{"formula": "germanium", "case": "O_i-H_i pair, lowest-energy configuration for each charge state", "xc": "r2SCAN meta-GGA", "relaxation volume for q = +1, E_F at the VBM [Å3]": 19.8, "relaxation volume for q = +1, E_F at the CBM [Å3]": 27.3, "lowest (most negative or least positive) strain derivative of the formation energy among defect orientations, (001) biaxial tension, charge state +1, Fermi level at the valence band maximum [meV/%]": -118, "maximum dE_f/dε over defect orientations for biaxial tensile strain in the (001) plane, q = +1, E_F at the VBM [meV/%]": -111, "minimum ∂E_form/∂ε over orientations, uniaxial tension along [110] with lateral relaxation, charge state +1, Fermi level at E_v [meV/%]": -98, "max. dE_f/dε over orientations (uniaxial stress ∥ [110], tensile ε > 0, q = +1, E_F = E_VBM) [meV/%]": -11}
{"formula": "Si0.5Ge0.5(100), with OH on each dimer's Si and H on its Ge, on alternate sides of the row", "case": "etch step (*Ge)2(*GeH)Si(OH) + HCl(g) → (*Ge)2(*GeH)SiCl + H2O(g) (HCl replacing OH), at the Si that starts bonded to O at 1.66, Ge at 2.39, Ge at 2.39 and Ge at 2.46 Å, whose 1.66 Å bond breaks, 1.22 nm² cell", "xc": "r2SCAN+rVV10", "remark": "one random arrangement of the alloy", "Si-Cl distance at the transition state (a bond that the reaction forms) [Å]": 2.52, "O-H distance at the transition state (a bond that the reaction forms) [Å]": 0.99, "scissile Cl–H bond length in the transition structure [angstrom]": 2.09, "scissile Si–O bond length in the transition structure [angstrom]": 1.93}